DFT results

formula  symmetry  functional  remark  net moment [μB per atom]
GaMn2Si  No. 63  DFT-r2SCAN  the magnetic order is undecided  1.39
AlN3O9  No. 165  DFT-r2SCAN  -  0.00
ZrZnN  No. 139  DFT-r2SCAN  -  0.00
As2O3  No. 33  HSE06+D3  -  0.00
V2Ti2C7S8  No. 143  DFT-r2SCAN  the magnetic order is undecided  0.11
WMo2N3  P63mc  DFT-r2SCAN  -  0.00
Hf3BC2  No. 166  DFT-r2SCAN  -  0.00
zinc-blende GdO  -  DFT-r2SCAN  -  0.00
SnAgTe3  No. 160  r²SCAN+rVV10  -  0.00
Cu2SiO3(SeO3)  P1  r²SCAN+rVV10  -  0.00
Sn4Zn3Cu4Cr5V4Mg4  No. 12  DFT-r2SCAN  -  0.00
AlCaC2  No. 2  r²SCAN+rVV10  -  0.00
SnHg2GeAs4  No. 82  r²SCAN+rVV10  -  0.00
MoCa3O5  No. 63  r²SCAN+U  -  0.00
V3O4  No. 139  DFT-r2SCAN  the magnetic order is undecided  0.00
PtMn2SrTe6  No. 12  DFT-r2SCAN  -  0.80